Computed values

DFT (r2SCAN) gives an O atom (bonded to 2 In and 1 Ga; 3.97 Å from the defect) at interstitial H (charge -1; as a hydroxyl; nearest metals In at 2.6 Å, Zn at 2.6 Å, In at 2.7 Å, Ga at 2.8 Å and Ga at 3.0 Å) in a-InGaZnO (In:Ga:Zn = 3:2:1) (remark: not checked against measurements; a learned potential made the glass; it may ionize in a larger cell; metals trap two of the electrons, and in HSE06 such forms are almost never as stable as charge +1; without the cell's charged background, about 0.2 eV higher per unit of positive charge; with the core hole its sign may differ) an O 1s binding energy shift without final-state effects, relative to the O average in the defect-free film of -0.06 eV and a change in the atom's initial-state O 1s binding energy on introducing the defect of 0.29 eV.
DFT (r2SCAN) gives an O atom (bonded to 3 Ga; 3.22 Å from the defect) at an O vacancy (charge +2; the missing O was bonded to 4 Ga; nearest metals Ga at 2.1 Å, Ga at 2.2 Å, Ga at 2.3 Å, Ga at 2.5 Å and Ga at 3.4 Å) in a-Ga2O3 (remark: not checked against measurements; a learned potential made the glass; without the cell's charged background, about 0.2 eV higher per unit of positive charge; with the core hole its sign may differ) an O 1s binding energy shift without final-state effects, relative to the O average in the defect-free film of 0.67 eV and a change in the atom's initial-state O 1s binding energy on introducing the defect of 0.30 eV.
DFT (r2SCAN) predicts that an O atom (bonded to 3 In and 1 Zn; to 2 In and 1 Zn without the defect; 2.97 Å from the defect) at an O vacancy with one H 3.1 Å away (charge -1; as H on metal; the missing O was bonded to 3 In; the metals nearest to the vacant site are In at 1.5 Å, In at 2.1 Å, In at 2.4 Å, Zn at 2.4 Å and In at 3.6 Å) in non-crystalline In-Zn oxide of metal composition In:Zn = 2:1 (remark: not checked against measurements; a learned potential made the glass; it may ionize in a larger cell; metals trap two of the electrons, and in HSE06 such forms are almost never as stable as charge +1; includes a lasting rearrangement of the glass; without the cell's charged background, about 0.2 eV higher per unit of positive charge; with the core hole its sign may differ) has an O 1s binding energy shift without final-state effects, relative to the O average in the defect-free film of 0.31 eV and a change in the atom's initial-state O 1s binding energy on introducing the defect of 0.48 eV.
DFT (r2SCAN) gives an O atom (bonded to 2 In and 2 Zn; 3.25 Å from the defect) at an O vacancy (charge 0; the missing O was bonded to 2 In and 2 Zn; nearest metals Zn at 1.5 Å, Zn at 1.6 Å, In at 2.3 Å, In at 2.6 Å and Zn at 2.9 Å) in non-crystalline In-Zn oxide of metal composition In:Zn = 1:2 (remark: not checked against measurements; a learned potential made the glass; with the core hole its sign may differ) an O 1s binding energy shift without final-state effects, relative to the O average in the defect-free film of 0.04 eV and a change in the atom's initial-state O 1s binding energy on introducing the defect of 0.08 eV.
DFT (r2SCAN) gives an O atom (bonded to 4 In; 3.75 Å from the defect) at an O vacancy (charge +2; the missing O was bonded to 1 In and 3 Zn; nearest metals Zn at 1.9 Å, Zn at 2.4 Å, Zn at 2.4 Å, In at 2.6 Å and Zn at 3.1 Å) in a-InGaZnO (In:Ga:Zn = 2:1:2) (remark: not checked against measurements; a learned potential made the glass; without the cell's charged background, about 0.2 eV higher per unit of positive charge; with the core hole its sign may differ) an O 1s binding energy shift without final-state effects, relative to the O average in the defect-free film of 1.17 eV and a change in the atom's initial-state O 1s binding energy on introducing the defect of 0.55 eV.
DFT (r2SCAN) gives an O atom (bonded to 2 In and 1 Ga; 2.70 Å from the defect) at interstitial H (charge -1; as a hydroxyl; nearest metals Ga at 2.4 Å, In at 2.5 Å, In at 2.7 Å, In at 2.9 Å and In at 3.0 Å) in non-crystalline In-Ga oxide of metal composition In:Ga = 2:1 (remark: not checked against measurements; a learned potential made the glass; the structure isn't a minimum in HSE06; it may ionize in a larger cell; metals trap two of the electrons, and in HSE06 such forms are almost never as stable as charge +1; without the cell's charged background, about 0.2 eV higher per unit of positive charge; with the core hole its sign may differ) an O 1s binding energy shift without final-state effects, relative to the O average in the defect-free film of -0.06 eV and a change in the atom's initial-state O 1s binding energy on introducing the defect of 0.06 eV.
DFT (r2SCAN) gives an O atom (bonded to 3 In and 1 Zn; 3.27 Å from the defect) at an O vacancy holding one H (charge +1; as H on metal; the missing O was bonded to 1 In and 2 Zn; nearest metals Zn at 1.8 Å, Zn at 1.9 Å, In at 2.4 Å, In at 3.4 Å and Zn at 3.5 Å) in non-crystalline In-Zn oxide of metal composition In:Zn = 1:1 (remark: not checked against measurements; a learned potential made the glass; without the cell's charged background, about 0.2 eV higher per unit of positive charge; with the core hole its sign may differ) an O 1s binding energy shift without final-state effects, relative to the O average in the defect-free film of 0.45 eV and a change in the atom's initial-state O 1s binding energy on introducing the defect of 0.11 eV.
DFT (r2SCAN) predicts that an O atom (bonded to 1 In, 1 Ga and 1 Zn; to 1 In, 1 Ga and 2 Zn without the defect; 3.16 Å from the defect) at an O vacancy with one H 4.8 Å away (charge -1; as H on metal; the missing O was bonded to 1 In and 2 Zn; the metals nearest to the vacant site are In at 1.4 Å, Zn at 2.0 Å, Zn at 2.5 Å, Zn at 3.1 Å and Zn at 3.3 Å) in a-InGaZnO (In:Ga:Zn = 1:1:2) (remark: not checked against measurements; a learned potential made the glass; metals trap two of the electrons, and in HSE06 such forms are almost never as stable as charge +1; without the cell's charged background, about 0.2 eV higher per unit of positive charge; with the core hole its sign may differ) has an O 1s binding energy shift without final-state effects, relative to the O average in the defect-free film of -0.66 eV and a change in the atom's initial-state O 1s binding energy on introducing the defect of -0.18 eV.
DFT (r2SCAN) predicts that an O atom (bonded to 4 Zn; 3.47 Å from the defect) at interstitial H (charge -1; as a hydroxyl; nearest metals Zn at 2.3 Å, Zn at 2.3 Å, Zn at 2.4 Å, Zn at 2.4 Å and Zn at 2.5 Å) in non-crystalline Ga-Zn oxide of metal composition Ga:Zn = 1:5 (remark: not checked against measurements; a learned potential made the glass; it may ionize in a larger cell; metals trap two of the electrons, and in HSE06 such forms are almost never as stable as charge +1; includes a lasting rearrangement of the glass; without the cell's charged background, about 0.2 eV higher per unit of positive charge; with the core hole its sign may differ) has an O 1s binding energy shift without final-state effects, relative to the O average in the defect-free film of 0.00 eV and a change in the atom's initial-state O 1s binding energy on introducing the defect of -0.38 eV.
DFT (r2SCAN) gives an O atom (bonded to 2 In, 1 Ga and 1 Zn; 3.38 Å from the defect) at interstitial H (charge -1; as a hydroxyl; nearest metals Zn at 2.6 Å, In at 2.8 Å, Ga at 2.8 Å, In at 2.8 Å and Zn at 2.9 Å) in a-InGaZnO (In:Ga:Zn = 3:1:2) (remark: not checked against measurements; a learned potential made the glass; it may ionize in a larger cell; metals trap two of the electrons, and in HSE06 such forms are almost never as stable as charge +1; without the cell's charged background, about 0.2 eV higher per unit of positive charge; with the core hole its sign may differ) an O 1s binding energy shift without final-state effects, relative to the O average in the defect-free film of 0.25 eV and a change in the atom's initial-state O 1s binding energy on introducing the defect of 0.12 eV.
DFT (r2SCAN) predicts that an O atom (bonded to 1 In, 1 Ga and 1 Zn; 3.11 Å from the defect) at an O vacancy holding two H (charge 0; as two H on metals; the missing O was bonded to 1 In, 2 Ga and 1 Zn; nearest metals Ga at 2.0 Å, Ga at 2.2 Å, In at 2.3 Å, Zn at 2.8 Å and Ga at 3.4 Å) in a-InGaZnO (In:Ga:Zn = 2:3:1) (remark: not checked against measurements; a learned potential made the glass; with the core hole its sign may differ) has an O 1s binding energy shift without final-state effects, relative to the O average in the defect-free film of -0.43 eV and a change in the atom's initial-state O 1s binding energy on introducing the defect of 0.12 eV.
DFT (r2SCAN) predicts that an O atom (bonded to 2 Ga and 2 Zn; to 2 Ga and 1 Zn without the defect; 3.00 Å from the defect) at interstitial H (charge -1; as H on metal; nearest metals Ga at 1.6 Å, Ga at 2.7 Å, Zn at 2.8 Å, Zn at 3.0 Å and Ga at 3.0 Å) in non-crystalline Ga-Zn oxide of metal composition Ga:Zn = 2:1 (remark: not checked against measurements; a learned potential made the glass; usually not the lowest form at this charge; includes a lasting rearrangement of the glass; without the cell's charged background, about 0.2 eV higher per unit of positive charge; with the core hole its sign may differ) has an O 1s binding energy shift without final-state effects, relative to the O average in the defect-free film of 0.25 eV and a change in the atom's initial-state O 1s binding energy on introducing the defect of 0.29 eV.